AuInSn [C2/m, No. 12]; HSEsol; average volume per atom 23.9 Å³ per atom
BiCu3Se4(110) slab [Pmn2_1, No. 31], film 10.4 angstroms in thickness; r2SCAN+D3(BJ)+SOC (remark: doubtful: it includes the strain energy of another functional's geometry); specific surface energy 0.44 J/m2
BaCa2OSb2Sr(100) slab [I4mm, No. 107], film 7.2 angstroms in thickness; DFT (r2SCAN); calculated E_g 0.00 eV
Na2O4RbSb(100) slab [I-42m, No. 121], film 5.9 angstroms in thickness; DFT-PBEsol; specific surface energy 0.44 J/m2
Cd4HgMg2Se7 [R3m, No. 160], iodine on the selenium site (ISe) (site 3 of 7), 1 of 28 replaced; r2SCAN+D4; calculated largest eigenvalue gap in the neighborhood of the Fermi level 0.948 eV; calculated E_LUMO − E_HOMO 0.000 eV
F6FeY(100) slab [C2/m, No. 12], film 10.5 angstroms in thickness; HISS; net magnetic moment μ 0.62 μB/atom
BaCl4Pb [P4/mmm, No. 123], neutral barium-on-lead antisite (BaPb), 24-atom host supercell; hybrid DFT (HSE06); calculated largest eigenvalue gap in the neighborhood of the Fermi level 4.769 eV; calculated E_LUMO − E_HOMO 4.769 eV
Ge2NiYZn [I-4m2, No. 119]; r2SCAN+rVV10; density of states N(E) averaged over approximately E_F ± 0.2 eV 0.218 states/eV per atom
Ag8Al7Sn [Cm, No. 8], far configuration; DFT-PBEsol (remark: doubtful); E_int of the pair (< 0 for attraction) -0.166 eV
Pd5Au [C2/m], (010) surface, 4.1 Å film; PET-OMat-S (machine-learned potential); specific surface energy 1.53 J/m2
Ag2CdGeSe2Te2 [Fmm2], I substituting for Te, 1 in 8; DFT (r2SCAN); unit-cell edge length a 8.546 Å; b lattice parameter 8.864 Å; unit cell dimension c 12.52 Å; mean dopant–neighbour distance over the 4 closest atoms 2.974 Å; change in cell volume per atom 1.192 %
LaPd2Sn2 [C2/m, No. 12]; rev-vdW-DF2 (remark: doubtful: it includes the strain energy of another functional's geometry); heat of formation -0.80 eV per atom
AtBrGe [P3m1, No. 156], neutral vacant astatine site (VAt), 27-atom host supercell; DFT (r2SCAN) (remark: doubtful: the moment doesn't fit the electron count, so bands are partly filled on this k-mesh); M_tot per cell 0.750 Bohr magnetons; largest on-site spin moment 0.090 Bohr magnetons
MoN6W5 [P3m1, No. 156], neutral vacant nitrogen site (VN) (site 3 of 6), 48-atom host supercell; DFT-PBEsol; density of states N(E) averaged over approximately E_F ± 0.4 eV 0.658 states/eV per atom
S5Se3TaW3 [P3m1, No. 156], molybdenum on the tungsten site (MoW) (site 1 of 3), 1 of 9 replaced; rVV10; substitution energy -0.25 eV
Ba4TeSeH4 [Cmmm]; DFT-PBEsol; G_H 17.56 GPa; Young's modulus E in the Hill approximation 45.28 GPa; maximum zone-centre vibrational frequency of the computational cell 872.8 1/cm; mixing energy relative to Ba2TeH2 and Ba2SeH2 in the I4/mmm structure 10.56 meV/atom; Poisson's ratio from the Hill-averaged bulk and shear moduli 0.289; polycrystalline longitudinal sound velocity 3.401 km s⁻¹
SbP [P-1], neutral P-on-Sb antisite, 36-atom cell; r2SCAN+rVV10 (remark: doubtful: the cells may differ in a second way, such as a distortion that only some of them made, so their differences needn't come from the stated change); density of states N(E) averaged over approximately E_F ± 0.4 eV 0.140 states/eV per atom
Ca4PdO6 [R-3c], K substituting for Ca (6-fold site), 1 in 16; MS-B86bl; calculated largest eigenvalue gap in the neighborhood of the Fermi level 2.294 eV; calculated E_LUMO − E_HOMO 0.000 eV
Cs2I5Li3 [C2/m, No. 12], tellurium on the iodine site (TeI) (3-fold site), doped with 20% tellurium; hybrid DFT (HSE06); calculated largest eigenvalue gap in the neighborhood of the Fermi level 2.629 eV; calculated E_LUMO − E_HOMO 1.433 eV; M_tot per cell 1 Bohr magnetons; largest on-site spin moment 0.499 Bohr magnetons
AlB2-type BaGa2, neutral hydrogen interstitial (H(i)), 24-atom host supercell; DFT-PBEsol; density of states N(E) averaged over approximately E_F ± 0.4 eV 0.574 states/eV per atom
AsP3Se6 [Cm, No. 8]; r2SCAN+D3(BJ) (remark: doubtful); reciprocal of the direction-averaged inverse hole effective mass 0.479 m_0
BeSe3Te2Zn4 [Imm2, No. 44], gallium on the zinc site (GaZn) (site 2 of 4), 1 of 12 replaced; MACE-MPA-0 (machine-learned potential); substitution energy 0.62 eV
Hf4Se8Te2Zr [Cm, No. 8], atomically thin sheet, 2-layer slab; HSE06+D3(BJ) (remark: doubtful: this k-mesh is coarse for a metal); CBM depth below vacuum 4.88 eV
Si6VW2(001) slab [C222, No. 21], film 19.3 angstroms in thickness; DFT (r2SCAN); density of states N(E) averaged over approximately E_F ± 0.2 eV 0.358 states/eV per atom